{"formula": "HgCd4Se5", "sg": "R3m", "xc": "r2SCAN+rVV10 shifted to the HSE06 gap", "refractive index at 589 nm (across c)": 2.65, "refractive index at 589 nm (along c)": 2.75}